Computed values

With ωB97M-V//r²SCAN+rVV10, we obtain for the ligand transfer F* + GeCl4 → Cl* + GeFCl3, which hands Cl to a top Sn atom (originally bonded to 6 F) on SnF4 surface with (001) orientation (1.65 nm² slab cell) (remark: r2SCAN+rVV10 missed its lab check on barriers) a reaction barrier with respect to the adsorbed reactant of 1.00 eV, an energy of the transition state relative to the isolated reactants of 0.59 eV, a barrier for the reverse step, starting from the adsorbed products of 1.39 eV and an overall energy barrier, desorption included (largest energy rise from any state to any later state) of 1.00 eV. Calculations on a ferroelectric Pca2_1 Hf0.5Zr0.5O2(001) film sandwiched between O-terminated IrO2(100) electrodes under short-circuit conditions (8 cation planes thick, ordered alloy, rutile IrO2 strained to fit the film, abrupt single-domain model, polarization counted from cubic fluorite, with 1/2 O removed and 1/2 F added for each outermost cation at its top interface, polarized toward the top interface, at the interface that the polarization points away from) with r²SCAN+rVV10 (remark: not checked against measurements; an electrode reconstructed; the film became distorted at an interface; the film reconstructed here) yield an area-normalised count of contacts from film oxygen to electrode iridium of 7.6 per nm², a minimum d(O–Ir) across the interface (film O, electrode Ir) of 1.87 Å, a mean contact distance between the film's oxygen and the electrode's iridium atoms of 1.95 Å, an area-normalised count of contacts from film zirconium to electrode oxygen of 5.0 per nm², a minimum d(Zr–O) across the interface (film Zr, electrode O) of 2.14 Å and a mean contact distance between the film's zirconium and the electrode's oxygen atoms of 2.36 Å.